Simulation summary

Al<sub>3</sub>Se<sub>2</sub>S (P3m1, #156), on the lattice of Ga3Se2S / r2SCAN+D3(BJ) / C33 46.56 GPa / C44 12.35 GPa / ν (Hill average) 0.250
Y<sub>3</sub>FeIn (Pm-3m, #221) / DFT-HSE06 / density of electronic states g(E) within roughly 0.2 eV on either side of the Fermi level 0.662 states/eV per atom
Pd<sub>3</sub>Ga<sub>7</sub> (Im-3m, #229) / PET-OMat-S (machine-learned potential) / E<sub>f</sub> -0.41 eV per atom
Cd<sub>4</sub>Hg<sub>2</sub>SeTe<sub>5</sub> (Cm, #8) / DFT-HSE06 / calculated band gap 0.84 eV
MgAl2PbO6 (P-3m1) / vdW-DF-cx (remark: doubtful: it includes the strain energy of another functional's geometry) / E<sub>f</sub> -2.31 eV per atom
VTl<sub>2</sub>F<sub>4</sub> (I4/mmm, #139), -3% biaxial strain in the (110) plane, other dimensions held / DFT-r2SCAN / mean nearest-neighbor separation 2.217 Å / shortest bond length from V to its first coordination sphere 2.038 Å / first-shell V bond distance (max.) 2.051 Å
anti-CdI2-type Ti2O (P-3m1), -0.5% uniaxial strain along [0001] / revTPSS / calculated band gap 0.00 eV
MnRuCoGa (R3m, #160) / DFT-r2SCAN (remark: doubtful) / E<sub>f</sub> -0.28 eV per atom
Ti<sub>2</sub>HfIr<sub>2</sub>CoAl<sub>2</sub> (P-4m2, #115) / DFT-PBEsol / E<sub>f</sub> -0.66 eV per atom
CS<sub>14</sub> (R-3m, #166), at 2 GPa / rVV10 / hole effective mass (harmonic mean over directions) 3.252 m₀
MgPb<sub>4</sub>Se<sub>5</sub> (R-3m, #166) / DFT-PBEsol / E<sub>f</sub> -0.66 eV per atom
In<sub>2</sub>Ga<sub>3</sub>Al<sub>3</sub>As<sub>8</sub> (P3m1, #156), P3m1 order with 40% unlike pairs / DFT-r2SCAN / relative energy taking the P3m1 atomic ordering with 20% unlike-species pairs as zero -0.122 meV/atom
InGa<sub>6</sub>N<sub>4</sub>As<sub>3</sub> (R3m, #160), +0.5% biaxial strain in the (0001) plane / MACE-MPA-0 (machine-learned potential) / strain energy per atom 0.363 meV/atom / average in-plane stress (tensile positive) 0.688 GPa
RuAlCo (Pmm2) / PET-OMat-S (machine-learned potential) (remark: not the ground state) / E<sub>f</sub> -0.32 eV per atom
Li2CaPH (Cmcm), on the lattice of Li2SrPH / DFT-PBEsol / m<sub>e</sub>* 1.03 m₀
Al3PAsSb (P3m1) / PET-OMAD-S+D3(BJ) (machine-learned potential) / E<sub>f</sub> -0.25 eV per atom
ScGeSbSe4 (R3m) / optB86b-vdW (remark: doubtful: it includes the strain energy of another functional's geometry) / E<sub>f</sub> -0.76 eV per atom
CdCr2VO6 (R3), +3% uniaxial strain along [11-20], other dimensions held / HSEsol / calculated band gap 2.25 eV
CoPt<sub>2</sub>Cu<sub>3</sub> (Pmmm, #47) / DFT-r2SCAN / E<sub>f</sub> -0.12 eV per atom
CsNpCuS<sub>3</sub> (Cmcm, #63), +3% uniaxial strain along [010] / DFT-PBEsol / first-shell S bond distance (max.) 2.642 Å / average lateral strain -0.431 %
PtN2 (Pa-3), +1% uniaxial strain along [001] / DFT-HSE06 / average volume per atom 9.2 Å³ per atom
SrCa2TeN4 (Pmn21) / DFT-r2SCAN / strong-absorption onset (α = 10 μm⁻¹) 3.476 eV / reflectivity at 589 nm 16.20 % / extinction coefficient κ (λ = 589 nm) 0.000 / refractive index n (λ = 193 nm) 2.030 / extinction coefficient κ (λ = 193 nm) 1.337
ZrPt<sub>5</sub>Co<sub>2</sub> (I4/mmm, #139), spins ferromagnetic / OFR2 / density of electronic states g(E) within roughly 0.4 eV on either side of the Fermi level 0.807 states/eV per atom / spin polarization near the Fermi level -40.16 % / maximum atom-resolved spin moment 1.940 Bohr magnetons
TaV<sub>3</sub>O<sub>8</sub> (R-3, #148) / r2SCAN+SOC / density of electronic states g(E) within roughly 0.4 eV on either side of the Fermi level 0.356 states/eV per atom / maximum atom-resolved spin moment 1.399 Bohr magnetons / largest orbital moment magnitude on any atom 0.027 Bohr magnetons